Computed values

Q: What does r²SCAN+rVV10 give for the band of the bend of OH bonded to Si (3 modes per cell) at the reacting site before the step O-H* + HfCl4 → O-HfCl3* + HCl on (OH + H)/Si(100)-(2×1) with one pair on every dimer and all pairs oriented alike along the row (cell area 1.2 nm²)?
A: The harmonic wavenumber (intensity-weighted mean) is 900 cm-1 and the harmonic wavenumber with D in place of H is 658 cm-1.